- Al₄InGaP₄As₂ (space group #8): HSE06 In₅GaP₄As₂–Al₅GaP₄As₂ mixing energy (Cm endmembers as reference) 5.476 meV per atom
- AlIn4GaP4As2 (space group Cm): LAK (remark: doubtful: it includes the strain energy of another functional's geometry) In₅GaP₄As₂–Al₅GaP₄As₂ mixing energy (Cm endmembers as reference) 22.12 meV per atom